First-principles data

SevenNet-0 (machine-learned potential) gives ordered Mg$_{0.5}$Zn$_{0.5}$O [P3m1] (P3m1 order with 12% unlike pairs) an energy relative to the P3m1 ordering with 38% unlike pairs of 5.865 meV per atom.